{"compound": "orthorhombic Ni₁₂Al₂BiSb", "space_group": "#42", "method": "AM05", "remark": "doubtful: it includes the strain energy of another functional's geometry", "alloy formation enthalpy from the Pmm2 parent compounds Ni₆AlBi and Ni₆AlSb [meV per atom]": 1.385}